CuAl7 [Cmmm] / PBE (remark: doubtful: the k-mesh, or the interpolation on it, may be too coarse) / density of electronic states g(E) within roughly 0.2 eV on either side of the Fermi level: 0.364 states/eV per atom
tetragonal cesium superoxide, (001) surface plane, 17.9 Å film / r2SCAN / density of electronic states g(E) within roughly 0.2 eV on either side of the Fermi level: 2.203 states/eV per atom
Mn (manganese) [Fm-3m], (001) surface plane, 10.5 Å film / LDA (remark: doubtful) / density of electronic states g(E) within roughly 0.2 eV on either side of the Fermi level: 1.830 states/eV per atom
CoAg [P-6m2] / PBE / density of electronic states g(E) within roughly 0.2 eV on either side of the Fermi level: 0.999 states/eV per atom / mean carrier speed at the Fermi energy: 3.371 10⁵ m/s / spin polarisation of the electronic states near the Fermi level: -70.45 % / largest atomic spin magnetic moment: 1.830 μ_B